Simulation summary

Formula  Space group  System  Functional  Remark  Result
monoclinic Ti$_2$GaSeS$_2$  C2  -  r2SCAN  -  N(E) within ~0.4 eV of E$_F$ 0.576 states/eV per atom
orthorhombic Ag$_2$InGaTe$_4$  Ama2  -2% isotropic strain within the (001) plane  PBE  -  N(E) within ~0.4 eV of E$_F$ 0.188 states/eV per atom; energy difference ΔE with respect to the unstrained lattice 3.207 meV per atom; mean biaxial stress (tension positive) -0.770 GPa
orthorhombic YZr$_2$Ni$_3$Al$_3$  Amm2  -  PBEsol  -  N(E) within ~0.4 eV of E$_F$ 0.592 states/eV per atom
Sn3ReS6Se2  P3m1  -  PBE  -  N(E) within ~0.4 eV of E$_F$ 0.263 states/eV per atom
trigonal AuCu$_9$Ga$_2$  P3m1  (0001) biaxial strain, ε$_∥$ = +1.6%, ε$_⊥$ = 0  PBE+D3(BJ)  doubtful  N(E) within ~0.4 eV of E$_F$ 0.326 states/eV per atom
TiNbAlC  P-3m1  -  LAK  -  N(E) within ~0.4 eV of E$_F$ 0.328 states/eV per atom
hexagonal W$_2$MoReS$_8$  P-6m2  -  GFN1-xTB (tight binding)  doubtful: it relaxed to a cell whose proportions differ from the given one's by over 8%  N(E) within ~0.4 eV of E$_F$ 0.211 states/eV per atom
cubic vanadium dioxide (VO$_2$)  Fm-3m  -  SCAN  -  N(E) within ~0.4 eV of E$_F$ 0.631 states/eV per atom; DOS spin polarization near E$_F$ 99.21 %; maximum site-projected spin moment 1.169 Bohr magnetons
FePtNi2  Pmm2  -  LAK  -  N(E) within ~0.4 eV of E$_F$ 0.525 states/eV per atom; DOS spin polarization near E$_F$ -52.21 %; maximum site-projected spin moment 3.428 Bohr magnetons
trigonal VW$_2$NbS$_8$  P3m1  (0001) biaxial strain, ε$_∥$ = +2.25%, ε$_⊥$ = 0  vdW-DF2  doubtful: the average over energy may be far from the value at the Fermi level itself, and can even change the other way  N(E) within ~0.4 eV of E$_F$ 0.305 states/eV per atom; DOS spin polarization near E$_F$ -14.42 %
trigonal Zn$_6$SeTe$_5$  P-3m1  -  PBEsol+D3  -  N(E) within ~0.4 eV of E$_F$ 0.354 states/eV per atom
Mn5Si3-type pentatantalum trisilicide  -  -  PBEsol  -  N(E) within ~0.4 eV of E$_F$ 0.614 states/eV per atom
trigonal Ga$_3$Al$_3$N$_3$As$_2$P  P31m  -3.6% isotropic strain within the (0001) plane  WC  -  N(E) within ~0.4 eV of E$_F$ 0.166 states/eV per atom
trigonal TiMo$_2$PtS$_8$  P3m1  -  r2SCAN+rVV10  doubtful  N(E) within ~0.4 eV of E$_F$ 0.301 states/eV per atom
orthorhombic VTaGe$_4$  Pmc2$_1$  +1% uniaxial strain parallel to [001]  PBEsol  -  N(E) within ~0.4 eV of E$_F$ 0.565 states/eV per atom; energy difference ΔE with respect to the unstrained lattice 0.820 meV per atom; applied uniaxial stress (σ > 0 for tension) 1.897 GPa
trigonal Al$_2$B$_4$N$_5$Sb  P3m1  -  LDA  -  N(E) within ~0.4 eV of E$_F$ 0.212 states/eV per atom
trigonal PbGe$_{11}$  P3m1  -  r2SCAN  -  N(E) within ~0.4 eV of E$_F$ 0.098 states/eV per atom
MnFeNi2  Pmmm  -2% biaxial strain in the (001) plane  LDA (VWN)  -  N(E) within ~0.4 eV of E$_F$ 1.088 states/eV per atom; maximum site-projected spin moment 2.512 Bohr magnetons
tetragonal barium iron tantalate (Ba$_2$FeTaO$_6$)  P4/mmm  spin-restricted  PBE  doubtful  N(E) within ~0.4 eV of E$_F$ 0.553 states/eV per atom
orthorhombic dicobalt germanide (Co$_2$Ge)  Pnma  ε = -2.25% along [100], all other strain components zero  PBE  -  N(E) within ~0.4 eV of E$_F$ 1.014 states/eV per atom; DOS spin polarization near E$_F$ -24.43 %; maximum site-projected spin moment 0.712 Bohr magnetons; energy difference ΔE with respect to the unstrained lattice 5.506 meV per atom; applied uniaxial stress (σ > 0 for tension) -6.871 GPa
Nb2WVO8  Pmmm  -  r2SCAN  -  N(E) within ~0.4 eV of E$_F$ 0.381 states/eV per atom; DOS spin polarization near E$_F$ 35.02 %; maximum site-projected spin moment 1.900 Bohr magnetons
trigonal NbW$_2$MoSe$_8$  P3m1  -3.6% isotropic strain within the (0001) plane  LDA  -  N(E) within ~0.4 eV of E$_F$ 0.265 states/eV per atom
orthorhombic TaWMo$_2$Ge$_4$Si$_4$  Imm2  at p = 20 GPa  PBE  -  N(E) within ~0.4 eV of E$_F$ 0.263 states/eV per atom
tetragonal CoAgCuAl  I-4m2  +2% isotropic strain within the (001) plane  PBE  -  N(E) within ~0.4 eV of E$_F$ 0.844 states/eV per atom; maximum site-projected spin moment 1.118 Bohr magnetons
tetragonal CdPb$_3$Cu$_2$O$_6$  P4mm  constrained to the CdSn$_3$Cu$_2$O$_6$ lattice  LDA  -  N(E) within ~0.4 eV of E$_F$ 0.237 states/eV per atom; DOS spin polarization near E$_F$ -4.69 %
Na2OsSe4  P-62m  -  PBEsol  -  N(E) within ~0.4 eV of E$_F$ 0.725 states/eV per atom
trigonal Ti$_2$Mo$_2$SeTe$_7$  P3m1  constrained to the W$_2$Mo$_2$SeTe$_7$ lattice  rev-vdW-DF2  -  N(E) within ~0.4 eV of E$_F$ 0.571 states/eV per atom
cubic MnAuNiIn  P-43m  -  PBEsol  -  N(E) within ~0.4 eV of E$_F$ 0.481 states/eV per atom; DOS spin polarization near E$_F$ -8.14 %; maximum site-projected spin moment 3.615 Bohr magnetons; energy relative to the ordered F-43m structure 2.895 meV per atom
Pt4Bi7Sb  R3  -  revTPSS  -  N(E) within ~0.4 eV of E$_F$ 0.341 states/eV per atom
InAu3O2  Pmma  +1.5% uniaxial strain along [001]  r2SCAN  -  N(E) within ~0.4 eV of E$_F$ 0.157 states/eV per atom; energy difference ΔE with respect to the unstrained lattice 0.107 meV per atom; applied uniaxial stress (σ > 0 for tension) 0.222 GPa
trigonal TaFeAl$_{10}$  P312  -  LDA  -  N(E) within ~0.4 eV of E$_F$ 0.280 states/eV per atom
Zr4Co2In5  P2/m  +3% biaxial strain in the (001) plane, other dimensions held  PBE  -  N(E) within ~0.4 eV of E$_F$ 0.576 states/eV per atom; energy difference ΔE with respect to the unstrained lattice 22.34 meV per atom; mean biaxial stress (tension positive) 5.171 GPa